Ni3Ge2 (#13) by r2SCAN+rVV10 → electronic DOS in a window of about ±0.4 eV centered on the Fermi energy 0.474 states/eV per atom
TiNi4Cu (#216), silver replacing copper (Ag_Cu), 1 in every 4 substituted by DFT-r2SCAN → a 6.558 Å, mean dopant–neighbour distance over the 16 closest atoms 2.778 Å, ΔV_atom/V_atom 1.431 %